Simulation summary

| Formula | Space group | System | Theory | Net magnetic moment [μB per atom] |
|---|---|---|---|---|
| VMoS2Se2 | P3m1 | +2.4% biaxial strain in the (0001) plane | r2SCAN+rVV10 | 0.17 |
| Ni6Mo6C | Fd-3m | - | PBE | 0.00 |
| VNBr | - | two-dimensional structure | PBEsol | 0.33 |
| PtVS2Se2 | P-3m1 | +1.6% biaxial strain in the (0001) plane, other dimensions held | vdW-DF-cx | 0.20 |